First-principles data

Compound, Case, Method, Remark, in-plane IR intensity per cell (x + y) [km/mol]
alpha-cristobalite SiO2 (101) surface carrying 4.9 × 10¹⁴ single silanols/cm², "band of the torsion of OH bonded to Si (one mode per cell) at the reacting site after the step O-H* + HfI4 → O-HfI3* + HI, cell area 1.6 nm²", GGA-PBEsol, "not checked against measurements; the product may have lower forms; rough, from few k-points", 83